Computed values

* gas-phase reaction TaF4(NEtMe) → TaHF4 + MeN=CHMe: ωB97M-V//PBE0-D3(BJ) (remark: not checked against measurements; the saddle lies below the separated products) activation enthalpy at 298 K (one step) 162.9 kJ/mol, Gibbs energy of activation at 298 K and 1 bar (one step) 167 kJ/mol, Gibbs energy of activation at 500 K and 1 bar (one step) 168 kJ/mol, Gibbs energy of activation at 700 K and 1 bar (one step) 169 kJ/mol
* transition state in the aqueous cleavage of the Ge-H bond of Ge(GeH3)3-H (a cluster model of germanium) by water, 3 further explicit waters, in pure water, direct path with no adduct; at this point: Ge-O forms, Ge-H breaks and 4 H transfers: B3LYP-D4/C-PCM Ge-H distance (bond to the leaving group) 1.819 Å, magnitude of the imaginary frequency 425 cm-1, Ge-O distance (forming bond) 2.121 Å, angle between the forming bond and the bond to the leaving group 172 degrees
* hexagonal GaN (P63mc) in which Te substitutes for 2.08% of the N (dopant concentration 9.2×10²⁰ cm⁻³), non-SOC calculation, ordered array of neutral impurities, host at its undoped r2SCAN lattice constants: LAK on r2SCAN geometries (remark: not checked against measurements) shift on doping of the lowest level into which the valence band edge splits -0.344 eV, spectral weight of the lowest level into which the valence band edge splits 14 %, shift on doping of the second-lowest level into which the valence band edge splits 0.095 eV, spectral weight of the second-lowest level into which the valence band edge splits 80 %
* an adlayer of SiH3 on Si-terminated ZrSi2(021) (axes c < a < b), 0.92 nm² cell: rev-vdW-DF2 (remark: at best metastable in rev-vdW-DF2) work function (8.7 per nm²) 4.23 eV, mean Bader charge per adsorbate (8.7 per nm²) -0.21 e, work function (9.8 per nm²) 4.24 eV, mean Bader charge per adsorbate (9.8 per nm²) -0.19 e
* aqueous Ti-O scission with the HF/H3O⁺ pair as the etchant (TiF3-OTi(OH)3 cluster for TiO2), 3 additional explicit water molecules, 1 M preassociated etchant, incoming ligand binds to the metal first: ωB97M-V/SMD//B3LYP-D4 (remark: this method missed its lab check; the metal has fewer neighbors than in many solids, so may react far more easily than its film; the metal may hold too few waters; ωB97M-V's barriers on metals are below measured ones; forms with a further bridge, which can be much lower, were left out) gas-phase electronic part of the Gibbs energy barrier at 25 °C 65.9 kJ/mol, continuum solvation part of the Gibbs energy barrier at 25 °C -12.3 kJ/mol, zero-point part of the Gibbs energy barrier at 25 °C -7.6 kJ/mol, thermal enthalpy part of the Gibbs energy barrier at 25 °C 1.5 kJ/mol, entropic (-TΔS) part of the Gibbs energy barrier at 25 °C -5.6 kJ/mol
* amorphous indium-zinc oxide (1:3 In:Zn), Zn atom (bonded to 4 O; 3.68 Å from the defect) at an O vacancy (charge +2; the missing O was bonded to 1 In and 3 Zn; nearest metals Zn at 2.0 Å, Zn at 2.3 Å, In at 2.6 Å, Zn at 2.7 Å and Zn at 3.3 Å): LAK on r2SCAN geometries (remark: such values missed their lab check; a learned potential made the glass) quadrupole coupling C_Q of ⁶⁷Zn 31.0 MHz
* single W adatom on the Mo(110) surface alloy with 25 at.% Ni in the outermost layer: PBEsol (remark: not checked against measurements; the added element's arrangement is assumed) hopping diffusion barrier in the easiest direction 1.310 eV, barrier for exchange with a surface atom 1.123 eV
* clean GaN(10-10), O atom (in CH3O; bonded to C, and to Ga of the surface) of reacted MeOH (split into CH3O (on Ga) and H (on N)), 1.01 nm⁻² coverage: r2SCAN on r2SCAN+rVV10 geometries (remark: other products may be lower) Bader charge of O (ground state) -1.22 e, Bader charge of O (with the core hole, counting its charge) -0.70 e, adsorbate's gain of Bader electrons with the core hole (which overstates the charge transfer) 0.26